Calculated properties

Crystal	Symmetry	Case	Theory	Remark	Result	experiment
AgHgPSe4	Pc	-	r²SCAN+SOC	doubtful: it includes the strain energy of another functional's geometry	E$_{f}$ -0.20 eV/atom	-
Cd$_{2}$Zn$_{3}$S$_{2}$Se$_{3}$	R3m	-	r²SCAN+D4	doubtful	static dielectric constant κ 9.5	-
Bi2Sc2STe5	R3m	-	DFT-LDA	-	m$_{h}$* (harmonic average over directions) 0.338 m0	-
ZrNiAl-type LaPdSn	-	+4.5% axial strain in the [11$\bar{2}$0] direction	rSCAN	-	electronic density of states near the Fermi level (within about 0.2 eV) 0.274 states/eV per atom	-
Nb6CN5	Amm2	-	N12	-	E$_{f}$ -0.99 eV/atom	-
Zr$_{3}$O$_{2}$S	P6$_{3}$/mmc	-	MACE-MPA-0 (machine-learned potential)	without LO-TO splitting	maximum zone-center phonon frequency (no LO-TO splitting) 343 cm^-1	-
SnHg$_{4}$Se$_{2}$Te$_{3}$	R3m	-	HSE06 hybrid DFT	-	electronic density of states near the Fermi level (within about 0.2 eV) 0.228 states/eV per atom	-
BeO	P42/mnm	+1.2% biaxial strain in the (001) plane	r2SCAN meta-GGA	-	unit cell dimension a 4.667 angstrom; c-axis lattice parameter 2.672 angstrom; ρ 2.854 g/cm³; average nearest-neighbour interatomic distance 1.619 angstrom; shortest center-to-vertex distance in the O coordination polyhedron 1.619 angstrom; distance from O to its farthest first-shell neighbor 1.688 angstrom	unstrained BeO (rutile, P42/mnm): density 2.69 g/cm³ (high-temperature form, above about 2050 C); unstrained BeO (β, P42/mnm): a = 4.75, c = 2.74 Å (high-temperature phase, prepared at 2100 C, X-ray diffraction)
TaRu5Al4	P4/mmm	-	HSEsol	-	V/N 13.5 Å^3/atom	-
ordered PbGe$_{0.25}$Sn$_{0.75}$	Amm2	under biaxial strain of -2.4% in the (010) plane	DFT (PBEsol)	-	V/N 35.4 Å^3/atom	-
trigonal Nb₃K₂RbO₉	P3m1	-	r2SCAN meta-GGA	-	E$_{f}$ -2.80 eV/atom	-
Sr$_{4}$ZnCdBi$_{4}$	Cm	-	SOGGA11	-	E$_{f}$ -0.81 eV/atom	-
AgSnGaF$_{6}$	P3	under biaxial strain of +1.5% in the (0001) plane	r2SCAN meta-GGA	doubtful: two programs disagree under PBEsol	c-axis lattice parameter 4.495 angstrom; average nearest-neighbour interatomic distance 2.017 angstrom; distance from Ag to its farthest first-shell neighbor 2.578 angstrom	-
InAl4NAs4	Imm2	-	PBE0+SOC	-	calculated E$_{g}$^dir 1.904 eV	-
ordered LiCl$_{0.5}$I$_{0.5}$	I$\bar{4}$2d	under biaxial strain of +1.5% in the (001) plane	PBE0	-	calculated band gap E$_{g}$ 6.16 eV	-
InGaAl₃P₅	Imm2, no. 44	+0.5% biaxial strain in the (001) plane	HSE06 hybrid DFT	-	calculated band gap E$_{g}$ 2.28 eV	-